According to DFT-HSE06, N replacing C in nickel carbide [R-3c, #167] (site fraction 1/8) has an electronic density of states near the Fermi level (within about 0.4 eV) of 0.352 states/eV per atom.
According to DFT-r2SCAN, Sc₂CrC₂ [C2/m, #12] has an electronic density of states near the Fermi level (within about 0.4 eV) of 0.565 states/eV per atom.
At the DFT-HSE06 level, rock salt scandium monosulfide [Fm-3m, #225] shows an electronic density of states near the Fermi level (within about 0.4 eV) of 0.444 states/eV per atom.
According to WC, a neutral Co monovacancy (next to 11 Co and 1 Cu) in Co₈Cu [I4/mmm, #139] (supercell of 27 atoms) has an electronic density of states near the Fermi level (within about 0.4 eV) of 1.099 states/eV per atom, a spin polarization near EF of -66.27 %, a net μ_spin per cell of 37.69 μ_B and a largest atomic spin magnetic moment of 1.702 μ_B.
At the SG4 level, Nb replacing Zr (15-fold site) in Zr₃IrN [Cmcm, #63] (site fraction 1/18) shows an electronic density of states near the Fermi level (within about 0.4 eV) of 0.598 states/eV per atom.
At the r2SCAN+D3(BJ)-ATM level, As replacing S in WSTe [F-43m, #216] (site fraction 1/16) (remark: doubtful: the cells may differ in a second way, such as a distortion that only some of them made, so their differences needn't come from the stated change) shows an electronic density of states near the Fermi level (within about 0.4 eV) of 0.551 states/eV per atom.
At the optPBE-vdW level, Ga₃Al₃N₄P₂ [P3m1, #156] shows an electronic density of states near the Fermi level (within about 0.4 eV) of 0.056 states/eV per atom.
At the optB88-vdW level, Ti₂Rh₃Cu [P-3m1, #164] shows an electronic density of states near the Fermi level (within about 0.4 eV) of 0.457 states/eV per atom.